Calculated properties

According to LAK ΔSCF on r2SCAN geometries, an O atom (of a hydroxyl; neighbours In at 2.24 Å (which has 6 O), In at 2.27 Å (6 O); H at 0.985 Å; 0.99 Å from the defect) at interstitial H (charge -1; as a hydroxyl; nearest metals In at 2.6 Å, In at 2.7 Å, In at 3.0 Å, In at 3.1 Å and In at 3.2 Å) in amorphous In2O3 (remark: a learned potential made the glass; it may ionize in a larger cell; metals trap two of the electrons, and in HSE06 such forms are almost never as stable as charge +1; includes a lasting rearrangement of the glass; without the cell's charged background, about 0.2 eV higher per unit of positive charge) has an O 1s BE shift vs. mean O BE of the defect-free film of 1.48 eV.
At the DFT (r2SCAN) level, an O atom (bonded to 1 In and 2 Ga; 3.93 Å from the defect) at an O vacancy holding one H (charge -1; as H on metal; the missing O was bonded to 1 In and 2 Ga; nearest metals Ga at 1.9 Å, In at 2.0 Å, Ga at 2.4 Å, Ga at 3.4 Å and Ga at 3.6 Å) in a-In-Ga-O (cation ratio In:Ga = 1:5) (remark: not checked against measurements; a learned potential made the glass; metals trap two of the electrons, and in HSE06 such forms are almost never as stable as charge +1; without the cell's charged background, about 0.2 eV higher per unit of positive charge; with the core hole its sign may differ) shows an O 1s binding energy shift in the initial-state approximation, relative to the O mean in the pristine film of -0.10 eV and a ΔE_B(O 1s, initial state) with respect to the same site in the defect-free cell of -0.01 eV.